Calculated properties

compound; system; functional; remark; result
I2-adsorbed α-cristobalite SiO2 (101) surface, 4.9 single silanol groups/nm²; coverage 0.61 × 10¹⁴ cm⁻², molecular state; RPBE-D3//r2SCAN+rVV10; the same calculation in r2SCAN+rVV10 missed its lab check; adsorption energy, defined as E(adsorbate/surface) − E(surface) − E(free adsorbate) -0.39 eV
SiMe3(OMe) adsorbed on bare Mo(110); coverage 0.89 × 10¹⁴ cm⁻², molecular state; rev-vdW-DF2; the same calculation in r2SCAN+rVV10 missed its lab check; adsorption energy, defined as E(adsorbate/surface) − E(surface) − E(free adsorbate) -0.85 eV
AlCl3 on clean Si(111)-(2×2) with adatoms and rest atoms; coverage 0.65 × 10¹⁴ cm⁻², molecular state; HSE06-D3//r2SCAN+rVV10; "the same calculation in r2SCAN+rVV10 missed its lab check; counts from the monomer, though the vapour can be largely dimers"; adsorption energy, defined as E(adsorbate/surface) − E(surface) − E(free adsorbate) -2.15 eV
AlMe3 adsorbed on bare C54-TiSi2(001); coverage 0.64 per nm², intact; RPA@PBEsol//r2SCAN+rVV10; "not checked against measurements; the thin slab distorts; counts from the monomer, though the vapour can be largely dimers; the surface is metastable, as it has a lower form; a bond of the surface opens"; adsorption energy, defined as E(adsorbate/surface) − E(surface) − E(free adsorbate) -1.33 eV
N2O adsorbed on Ge(100)-(2×1), with one Cl on each dimer atom; coverage 0.78 per nm², intact; ωB97M-V//r2SCAN+rVV10; not checked against measurements; adsorption energy, defined as E(adsorbate/surface) − E(surface) − E(free adsorbate) -0.39 eV
MoOCl3/MoSi2(10-11) (hexagonal phase, Si termination); -; optB88-vdW//rev-vdW-DF2; "the same calculation in rev-vdW-DF2 missed its lab check; some starts fell apart, so it may be short-lived"; "energy of adsorption (negative = exothermic) -3.17 eV; formation energy w.r.t. Mo(s) + HCl(g) + H2O(g) + H2(g) -3.92 eV"
HF on hydroxylated monoclinic HfO2(001) with 7.6 bridging OH per nm²; coverage 0.95 × 10¹⁴ cm⁻², molecular state; ωB97M-V//r2SCAN+rVV10; "not checked against measurements; at best metastable, as a reacted form is lower in r2SCAN+rVV10"; adsorption energy, defined as E(adsorbate/surface) − E(surface) − E(free adsorbate) -0.70 eV
Rh(C2H4)2(acac) adsorbed on Rh(111) precovered with 15.9 Si per nm²; 1.57 nm² cell, acac: acetylacetonate; RPBE//rev-vdW-DF2; the same calculation in rev-vdW-DF2 missed its lab check on clean surfaces; energy of adsorption (negative = exothermic) 0.50 eV
WF6 on bare θ-phase TaN(0001) terminating in Ta; coverage 1.12 × 10¹⁴ cm⁻², molecular state; rev-vdW-DF2; "the same calculation in r2SCAN+rVV10 missed its lab check; the surface is metastable, as it has a lower form; at best metastable, as a reacted form is lower in r2SCAN+rVV10"; adsorption energy, defined as E(adsorbate/surface) − E(surface) − E(free adsorbate) -2.49 eV
GaCl3 adsorbate on TiN(111) capped with a saturated NH layer in place of the next N layer; coverage 1.08 × 10¹⁴ cm⁻², molecular state; vdW-DF2; "not checked against measurements; an idealized termination; counts from the monomer, though the vapour can be largely dimers"; adsorption energy, defined as E(adsorbate/surface) − E(surface) − E(free adsorbate) -1.20 eV
RuCp2 adsorbed on Al-terminated RuAl(100) precovered with 5.0 C2H5 per nm²; 1.61 nm² of surface per periodic cell; r2SCAN+rVV10//rev-vdW-DF2; the same calculation in rev-vdW-DF2 missed its lab check on clean surfaces; "energy of adsorption (negative = exothermic) -0.54 eV; ΔΔE_ads vs. clean surface (positive = weaker binding) 0.08 eV"
SiH(NMe2)3 adsorbed on hydroxylated hexagonal La2O3(0001), with 10.0 OH per nm²; coverage 0.83 × 10¹⁴ cm⁻², molecular state; ωB97M-V//r2SCAN+rVV10; "not checked against measurements; one of several forms of this termination; the surface is metastable, as it has a lower form"; adsorption energy, defined as E(adsorbate/surface) − E(surface) − E(free adsorbate) -0.88 eV
acetylacetone (enol) adsorbed on bare Ru(0001); coverage 0.99 per nm², intact; rev-vdW-DF2; the same calculation in r2SCAN+rVV10 missed its lab check; adsorption energy, defined as E(adsorbate/surface) − E(surface) − E(free adsorbate) -1.73 eV
EtOH adsorbed on fluorinated monoclinic ZrO2(-111), with 18.0 F per nm²; coverage 0.75 × 10¹⁴ cm⁻², molecular state; rev-vdW-DF2//r2SCAN+rVV10; "not checked against measurements; the surface is metastable, as it has a lower form; a bond of the surface opens"; adsorption energy, defined as E(adsorbate/surface) − E(surface) − E(free adsorbate) -1.20 eV
GaCl3 adsorbed at the fluorinated (0001) face of α-Al2O3, 15.3 bridging F per square nanometre; coverage 0.73 × 10¹⁴ cm⁻², molecular state; RPBE-D3//r2SCAN+rVV10; "not checked against measurements; counts from the monomer, though the vapour can be largely dimers"; adsorption energy, defined as E(adsorbate/surface) − E(surface) − E(free adsorbate) -0.37 eV
Al(EtCp) adsorbed on Al/Ni-terminated NiAl(110); -; optB88-vdW//rev-vdW-DF2; the same calculation in rev-vdW-DF2 missed its lab check; "energy of adsorption (negative = exothermic) -2.52 eV; formation energy (reference species: Al(s), CH4(g), H2(g)) 5.20 eV"